TaSn, (001) slab, about 11 Å thick, with Ge for the outermost Sn by r2SCAN => DOS near E_F (about ±0.2 eV) 0.464 states/eV per atom
monoclinic ordered PbCdS1.5Te0.5 (Pm, no. 6), neutral Te-on-S antisite defect (TeS) (site 2 of 3), 32-atom cell, from the pure elements by PBEsol => defect formation enthalpy ΔH_f 0.66 eV
rhombohedral CsLaTe2 (R-3m, no. 166), neutral vacant La site (VLa), 28-atom cell by r²SCAN+D3(BJ)-ATM => total magnetization of the cell 3 Bohr magnetons, maximum site-projected spin moment 0.344 Bohr magnetons
tetragonal HfZrN2O (I4mm, no. 107), (100) slab, 4.0 Å film by TM (remark: doubtful: it includes the strain energy of another functional's geometry) => surface energy per unit area 1.13 J/m²
hexagonal TaPd3 (P6_3/mmc, no. 194), (10-11) slab, 13.2 Å film by HSE03 => calculated band-gap energy 0.00 eV
hexagonal Ti3Ni2Au3 (P-62m, no. 189) by HISS (remark: doubtful: the average over energy may be far from the value at the Fermi level itself, and can even change the other way) => DOS near E_F (about ±0.4 eV) 0.436 states/eV per atom
Sc2AuGa3 (P3m1), neutral Sc-on-Au antisite, 36-atom cell, from the pure elements by PBEsol => defect formation enthalpy ΔH_f 2.24 eV
monoclinic ordered TaSe1.75S0.25 (Cm, no. 8) by HSE06+D3(BJ) => DOS near E_F (about ±0.4 eV) 0.382 states/eV per atom, formation energy referenced to the R-3m phases of TaS2 and TaSe2 0.959 meV per atom
cubic ScZrRh2 (Fm-3m, no. 225), (110) slab, 11.4 Å film by r2SCAN => WF 4.05 eV
hexagonal Ba7F12Cl2 (P-6, no. 174), Te-on-Cl substitution (TeCl) (18-fold site), 1 in 4 by N12-SX => calculated max. energy gap near E_F 4.123 eV, calculated HOMO-LUMO gap 1.047 eV, total magnetization of the cell 1 Bohr magnetons, maximum site-projected spin moment 0.581 Bohr magnetons
tetragonal Al (I4/mmm, no. 139), (110) slab, 10.0 Å film by optB86b-vdW (remark: doubtful) => DOS near E_F (about ±0.2 eV) 0.413 states/eV per atom
tetragonal RuPt2 (I4/mmm, no. 139), (001) slab, 17.5 Å film by r²SCAN+SOC => WF 5.47 eV
cubic Rb2NbI6 (Fm-3m, no. 225) by PBEsol => DOS near E_F (about ±0.4 eV) 0.700 states/eV per atom
tetragonal MoCu5 (P4/mmm, no. 123), (110) slab, 3.6 Å film by r2SCAN => WF 4.55 eV
orthorhombic ZnSiO3 (Pnma, no. 62) by G0W0+BSE => index of refraction n at a wavelength of 589 nm accounting for electron-hole attraction 1.879; vs measured: ZnSiO3 (amorphous): refractive index 1.65 (at 589 nm)
orthorhombic MoIrSi (Pnma, no. 62), neutral vacant Si site (VSi), 24-atom cell, from the pure elements by HSE06 (remark: doubtful: it includes the strain energy of another functional's geometry) => defect formation enthalpy ΔH_f 3.47 eV
tetragonal SrCaAg (I4mm, no. 107), (110) slab, 10.7 Å film by optPBE-vdW => WF 2.88 eV
tetragonal La14YAl (P4/mmm, no. 123), neutral vacant La site (VLa) (site 3 of 5), 32-atom cell by r2SCAN => DOS near E_F (about ±0.4 eV) 1.488 states/eV per atom
Cu3ScAl2SiSe8 (P-4) by TASK (remark: doubtful) => m_h* (harmonic average over directions) 1.437 m_e
hexagonal Mg15Mn (P-6m2, no. 187), Zn-on-Mg substitution (ZnMg) (site 2 of 5), 1 in 30 by PBEsol => DOS near E_F (about ±0.4 eV) 0.472 states/eV per atom, spin polarisation of the electronic states near the Fermi level -19.28 %, total magnetization of the cell 7.247 Bohr magnetons, maximum site-projected spin moment 3.855 Bohr magnetons
orthorhombic ordered Hf0.5Zr0.5Si (Amm2, no. 38), Ge-on-Si substitution (GeSi) (next to 4 Hf, 2 Si and 3 Zr), 1 in 12 by r2SCAN => cell parameter a 3.747 Å, cell parameter along the b axis 3.739 Å, cell parameter along the c axis 9.883 Å, mean dopant-site bond length (CN = 9) 2.727 Å, relative change in volume per atom 0.517 %
orthorhombic TaPt2 (Pnma, no. 62) by mBEEF => DOS near E_F (about ±0.4 eV) 0.529 states/eV per atom
orthorhombic Ta13W3 (Amm2, no. 38), neutral vacant Ta site (VTa) (site 3 of 7), 32-atom cell by HSE06 => DOS near E_F (about ±0.4 eV) 0.869 states/eV per atom
tetragonal CrPd4 (I4/m, no. 87), (001) slab, 5.8 Å film by r²SCAN+rVV10 (remark: not the ground state) => DOS near E_F (about ±0.2 eV) 1.164 states/eV per atom, spin polarisation of the electronic states near the Fermi level 64.44 %, maximum site-projected spin moment 3.717 Bohr magnetons